Calculated properties

splitting of surface-bound C2H2 into 2 surface-bound CH fragments on rhodium(111) with a pre-existing iodine coverage of 4.0 atoms per nm², surface cell area 1.01 nm²
functional: RPBE//rev-vdW-DF2
remark: not checked against measurements
reaction energy (each species adsorbed separately): -0.44 eV

an interstitial O2 molecule in amorphous In-Ga-Zn oxide (In:Ga:Zn = 2:1:2)
functional: HSE06
remark: a learned potential made the glass; not checked against measurements, and a related check on crystals missed
standard deviation over sites beside voids of the transition level (0/-2): 0.22 eV
standard deviation over sites beside voids of the transition level (0/-1): 0.21 eV
standard deviation over sites beside voids of the transition level (-1/-2): 0.24 eV

HfSi2 in #63, complex of one Si atom on an Hf site and one Hf vacancy
functional: PBEsol
remark: the same calculation in r2SCAN missed its lab check on diffusion in compounds; a lower path may exist
migration barrier (along a): 3.58 eV
activation energy of diffusion, formation plus migration (along a, stoichiometric crystal at 300 °C): 6.08 eV
migration barrier (along c): 3.75 eV
activation energy of diffusion, formation plus migration (along c, stoichiometric crystal at 300 °C): 6.25 eV
migration barrier counted from the lowest metastable state on its path (along c): 3.46 eV

lanthanum-doped TiO2 anatase with interstitial lithium (2 La in place of Ti and 2 Li_int in 8 formula units), energetically most favorable arrangement found, stress-free (P-1), referred to the ideal anatase cell with a ≤ b
functional: PBEsol
remark: not checked against measurements; the anatase cell is partly reconstructed
lattice constant a: 3.749 Å
lattice constant b: 3.851 Å
lattice constant c: 11.163 Å
volume per formula unit: 39.44 Å³
largest deviation of a cell angle from 90°: 11.6 degrees

4H-CSi, As-on-Si substitution (As_{Si}), 4H, Si(k) site, q = +1, defect concentration 1×10²⁰ cm⁻³, T = 300 K, RTA, free-carrier scattering neglected
functional: HSE06 (partly with r2SCAN force constants) + T-matrix and Boltzmann transport
remark: the same calculation in r2SCAN missed its lab check on dopants that give free carriers; the defect's scattering is probably a little low
phonon frequency (below which 50% of the heat is carried): 3.2 THz
phonon mean free path (below which 50% of the heat is carried): 1100 nm

GeLi in #141, r2SCAN lattice parameters and atomic positions
functional: LAK + Boltzmann transport with a constant mean free path
remark: the same calculation in r2SCAN missed its lab check
apparent carrier density from the size of the mean Hall coefficient at 295 K: 1.58 ×10²² cm⁻³
Hall mobility at 295 K per nm of mean free path: 2.16 cm²/(V s)

diamond cubic Si, substitutional B complexed with a C interstitial defect (B_{Si}–C_{i}), charge +1, C3v symmetry, local vibrational mode: the 2nd highest of 2
functional: PBEsol at r2SCAN's lattice
remark: the structure may be metastable in r2SCAN
harmonic wavenumber (64-site cell, one k-point): 601 cm-1

gas-phase reaction InF(OH)2 → In(OH)2 + F
functional: PBE0-D3(BJ)
remark: not checked against measurements
bond dissociation enthalpy at 298 K: 431.1 kJ/mol
reaction entropy at 298 K and 1 bar: 133 J/(mol K)

B2 InY in #221, r2SCAN lattice parameters and atomic positions
functional: LAK
mean Fermi velocity: 6.42 ×10⁵ m/s

rutile O2Sn, N-on-O substitution complexed with a Ta-on-Sn substitution (N_{O}–Ta_{Sn}), charge state 0
functional: r²SCAN
remark: such values missed their lab check, which had only other elements
initial-state Sn 3d binding-energy shift from the perfect crystal (one atom 2.5 Å from the defect's centre): 0.01 eV
initial-state Sn 3d binding-energy shift from the perfect crystal (one atom 2.8 Å from the defect's centre): -0.19 eV
initial-state Sn 3d binding-energy shift from the perfect crystal (one atom 4.1 Å from the defect's centre): 0.09 eV

MoSi2 in I4/mmm, S on Si's site
functional: RPBE + defect scattering theory
remark: not checked against measurements; only the initial slope, as a whole at.% may add far less; may not be converged with the cell's size
residual resistivity in the dilute limit (averaged over directions): 47.1 μΩ cm per at.%

a-InGaZnO4 (cooling rate 3 K/ps), Ga atom (bonded to 4 O; 3.98 Å from the defect) at an O vacancy (charge 0; the missing O was bonded to 2 Ga and 1 Zn; nearest metals Ga at 1.4 Å, Zn at 1.4 Å, Ga at 2.1 Å, Zn at 3.5 Å and Zn at 3.6 Å)
functional: LAK on r2SCAN geometries
remark: such values missed their lab check; a learned potential made the glass
quadrupole coupling C_Q of ⁷¹Ga: -8.7 MHz

oxygen interstitial defect in a-Ga-Zn-O, Ga/Zn = 1/5, site that at defect charge 0 hosts a peroxo group, with three O–Zn bonds of 2.03, 2.04 and 2.06 Å from one O and two of 1.93 and 2.10 Å from the other
functional: HISS
remark: a learned potential made the glass; not checked against measurements, and a related check on crystals missed; a single hole may be bound too weakly; one site in one model
effective correlation energy U: -0.71 eV

hydroxylated monoclinic ZrO2(-111) with 4.5 bridging OH nm⁻², reaction MoCl5 → MoCl4* + Cl* at a full inhibitor layer of trimethoxy(propyl)silane (bound by Si(nPr)(OMe)3 + H* → SiC5H13O2* + CH4O; 2.3 per nm²), 1.33 nm² periodic slab, gas held at 10 Pa
functional: transition-state theory on rev-vdW-DF2//r2SCAN+rVV10
remark: not checked against measurements; a higher saddle may lie on the way; from a constrained structure, not a true saddle; with estimated vibrations
Arrhenius activation energy of the reaction from the adsorbed state (400 °C): 2.99 eV
log10 of the rate constant of the reaction from the adsorbed state in s⁻¹ (400 °C): -10.0
log10 of the reaction probability per collision (400 °C): -24.7

HCl on the GaN(10-10) surface, terminated by F on the outermost Ga and H on the outermost N, one per atom, coverage 1.01 per nm², reacted: split into Cl (on Ga) and HF (with F from the surface, unbound), 1 Cl-H bond opened
functional: rev-vdW-DF2//r2SCAN+rVV10
remark: not checked against measurements; other products may be lower
reactive adsorption energy from the gas (negative if exothermic): -0.77 eV

dissociation of TiBr2 into TiBr and Br in the gas phase
functional: PBE0-D3(BJ)//ωB97X-D3(BJ)
remark: not checked against measurements
bond dissociation energy at 0 K: 4.31 eV

bare Ru(0001) surface, I atom (bonded to 3 Ru of the surface; one of 4 alike) of reacted SiI4 (split into Si (on Ru) and 4 × I (on Ru)), adsorbed at an areal density of 0.99/nm²
functional: r2SCAN ΔSCF on r2SCAN+rVV10 geometries
remark: not checked against measurements; other products may be lower
core-level I 3d5/2 binding-energy shift (relative to I bonded to Si in gaseous SiI4, after adding the adsorbate-free surface's work function): -1.59 eV
initial-state part of the I 3d5/2 shift (relative to I bonded to Si in gaseous SiI4, after adding the adsorbate-free surface's work function): 1.09 eV
final-state (screening) part of the I 3d5/2 shift (relative to I bonded to Si in gaseous SiI4, after adding the adsorbate-free surface's work function): -2.68 eV

perovskite-phase SrTiO3 with 1 titanium substituted for strontium and 1 strontium vacancy for every 4 formula units, lowest-energy config. found, stress σ = 0, s.g. P1
functional: r2SCAN+rVV10
remark: not checked against measurements
calculated band gap: 3.05 eV

the reaction NH3* → NH2* + H* on Ir(111) precovered with 1.9 acac per nm², 1.61 nm² cell, acac: acetylacetonate
functional: harmonic transition-state theory on RPBE//rev-vdW-DF2
remark: any barrier to entering the layer is left out
log10 of the reaction probability per collision from the gas (300 °C, if the layer doesn't block it): -9.0

low quartz (O2Si), N-on-O substitution complexed with a H interstitial defect (N_{O}–H_{i}), charge +1, C1 symmetry, atom: the defect's N, with 1 H and 2 Si as neighbours
functional: r²SCAN
single-atom (Einstein) wavenumber (stiffest axis, with all other atoms held): 974 cm-1
single-atom (Einstein) wavenumber (middle axis, with all other atoms held): 821 cm-1
single-atom (Einstein) wavenumber (softest axis, with all other atoms held): 420 cm-1

CsCl-type RuZr, r2SCAN lattice parameters and atomic positions
functional: PBEsol
product ρλ of resistivity and mean free path (constant mean free path): 16.8 ×10⁻¹⁶ Ω m²

[RuO(HO2)2(O2)(H2O)] (solvent: water), trigonal bipyramidal, triplet, ligand bound by 3 O, protonated at O ×2; ligand, in any protonation state: peroxide
functional: ωB97M-V/SMD//B3LYP-D4 with no outer waters
remark: a ligand is largely a radical, so the oxidation state is only formal
HOMO energy: -9.230 eV
LUMO energy (may be a diffuse state): -1.650 eV
continuum solvation energy: -129.8 kJ/mol
dipole moment: 13.55 D

gaseous FeH2(CO), name: carbonyldihydridoiron
functional: ωB97M-V//ωB97X-D3(BJ)
Fe 3d share of the extra electron's orbital in the relaxed anion: 46 %
C 2p share of the extra electron's orbital in the relaxed anion: 26 %
O 2p share of the extra electron's orbital in the relaxed anion: 14 %
H 1s share of the extra electron's orbital in the relaxed anion: 10 %
share of the extra electron's orbital in the relaxed anion that lies outside the free atoms' occupied shells: 4 %
root-mean-square radius of the extra electron's orbital in the relaxed anion: 1.6 Å

HfZrO4 in P-1, Au on Zr's site, an ordered alloy
functional: r²SCAN
remark: the spin is unsure
unpaired electrons (charge +1): 0.0
unpaired electrons (charge -1): 0.0
unpaired electrons (charge -2): 1
unpaired electrons (charge -3): 0.0
local moment on the Au atom (charge -2, in its PAW sphere): 0.52 μB